formula, space group, method, formation energy [eV per atom], expt.
orthorhombic niobia (Nb2O5), Pmmn, r2SCAN+D3(BJ), -2.9, Nb2O5 (phase not stated): formation enthalpy -1900.8 kJ/mol (298 K)
hexagonal Hf4InGeN2, P-6m2, DFT-LDA, -1.5, -